Computed values

bare Rh(111) slab, surface Rh atom (bonded to 9 Rh, and to C and Ga of the adsorbate; 0.2 Å above the adsorbate-free surface's top heavy atom) beside reacted GaEt3 (split into C2H5Ga (on Rh) and 2 × C2H5 (on Rh)), coverage 1.01 per nm² / r2SCAN ΔSCF on r2SCAN+rVV10 geometries (remark: its lab check passed, but had no case like this; other products may be lower) / Fermi-referenced Rh 3d5/2 XPS binding energy calibrated to a single measured peak 307.14 eV / binding energy offset of the rhodium 3d5/2 photoemission peak from the substrate's own peak -0.07 eV / Rh 3d5/2 initial-state shift vs. the substrate line -0.33 eV / screening component of the substrate-referenced rhodium 3d5/2 binding-energy shift 0.26 eV